Computed values

cubic copper in Fm-3m, substitutional-interstitial Ti-B pair (Ti on the Cu site), cell with 108 lattice sites, defect–defect distance 2.59 Å, 3 bridging host atoms, B 6-fold coordinated to Cu | r2SCAN | change in relaxation volume upon pair formation: 0.0 Å^3 | maximum host-atom displacement: 0.34 Å | Bader charge on Ti: 1.43 e | minimum Ti-Cu distance: 2.60 Å | off-centre shift of titanium relative to its lattice site: 0.16 Å | Bader charge on B: -0.35 e
Al in Fm-3m, N-O pair (interstitial N and interstitial O), 108-site supercell, 3.24 Å apart, sharing no host neighbours, N beside 4 Al, O beside 4 Al | r2SCAN | change in relaxation volume upon pair formation: -0.5 Å^3 | maximum host-atom displacement: 0.18 Å | Bader charge on N: -2.47 e | minimum N-Al distance: 1.85 Å | Bader charge on O: -1.86 e | minimum O-Al distance: 1.87 Å
cubic iridium in Fm-3m, substitutional-interstitial Ti-C pair (Ti on the Ir site), 108-site supercell, pair separation 4.31 Å, 1 common host neighbor, C coordinated by 6 Ir | r2SCAN | change in relaxation volume upon pair formation: -0.1 Å^3 | maximum host-atom displacement: 0.12 Å | Bader charge on Ti: 1.58 e | minimum Ti-Ir distance: 2.65 Å | off-centre shift of titanium relative to its lattice site: 0.01 Å | Bader charge on C: -0.61 e
cubic molybdenum in Im-3m, Ti–Ti solute pair (both atoms on Mo lattice sites), 4.47 Å pair in a 108-site cell, parent sites 4.46 Å apart, 2 host atoms common to both first shells | r2SCAN | change in relaxation volume upon pair formation: 0.1 Å^3 | maximum host-atom displacement: 0.02 Å | Bader charge on Ti: 1.20 e | minimum Ti-Mo distance: 2.74 Å | off-centre shift of titanium relative to its lattice site: 0.00 Å